Calculated properties

With r2SCAN+rVV10, we obtain for PbTe (space group Pm-3m) a nearest neighbours (Pb–Te) of 3.43 Å.